DFT results

| Formula | Case | Functional | Remark | Electron affinity (from the bulk band edge, mean of both faces) [eV] |
|---|---|---|---|---|
| a free-standing (0001) film of 5 cation layers cut from layered hexagonal (P63/mmc) GaN | indexed on a 3.3 × 3.3 × 4.7 Å cell, bare | one-shot HSE06 on r²SCAN+rVV10 orbitals and geometries | not checked against measurements; the k-mesh can miss a band edge | 2.83 |